DFT results

tetragonal Sc-Rh-Au compound Sc3Rh2Au2(107) slab [I4/mmm] / r2SCAN / work function 4.05 eV
HfSnSe3 [Pnma], (001) surface / r2SCAN+rVV10 / surface energy 0.21 J/m²
monoclinic SrScGaGeO6 [P2_1/c] / r2SCAN / density 4.73 g/cm³ / energy above competing phases 1 meV/atom / cohesive energy 5.73 eV/atom
WReBe3Si [P63mc] / r2SCAN / density 11.06 g/cm³ / energy above competing phases 121 meV/atom / cohesive energy 5.53 eV/atom / states at Fermi level 0.48 per eV per atom
rhombohedral chromium zirconium bromide (CrZr6Br12) [R-3], (01-12) face, spin polarization neglected / r2SCAN / surface energy 0.09 J/m²
cubic NaSbSe2(210) slab [Fd-3m] / r2SCAN (remark: perhaps lowered by a distortion) / surface energy 0.20 J/m²
Rb3BAs2 [C2/c] / HSE06 / theoretical least direct gap 1.90 eV
Ba2HfO4 [I4/mmm] / PBEsol / bulk modulus 121 GPa
BaZr4Tc3Bi [P4/nmm] / PBEsol / volume 22.7 Å³ per atom
rhombohedral strontium cadmium oxide (SrCdO2) [R-3m], (10-14) face / r2SCAN / ionization potential 4.23 eV
trigonal copper cobalt gold oxide (CuCo5Au6O12) [P-31m] / r2SCAN+U / bulk modulus 204 GPa
orthorhombic nickel indium arsenide (Ni3InAs) [Pbcm] / r2SCAN / density 8.88 g/cm³ / energy above competing phases 24 meV/atom / cohesive energy 4.06 eV/atom / states at Fermi level 0.49 per eV per atom